Simulation summary

| Compound | Space group | Case | Method | Result |
|---|---|---|---|---|
| LiSr2Co8Al6Si2 | P4/mmm | - | DFT (r2SCAN) | calculated E_gap 0.00 eV |
| ZrIrPt2 | P4/mmm, tetragonal | - | DFT (PBEsol) | bulk elastic modulus 267 GPa |
| Al2W3N6 | P6_3/mcm, hexagonal | - | G0W0 with spin-orbit coupling | calculated E_gap 0.91 eV |
| SrBe3O4 | P6_322, hexagonal | ion: Cu, by: interstitial, directions: 1 | a search for hops corrected in HSE06 (with a learned potential, which alone relaxed some or all structures) | HSE06-calculated migration energy Em of Cu_i along the easiest route 1.34 eV |